Computed values

formula  space group  case  method  average distance from La to its 12 nearest neighbors [Å]
CaLaPbSn5  Pmm2  3 + 3 superlattice  DFT (PBEsol)  3.367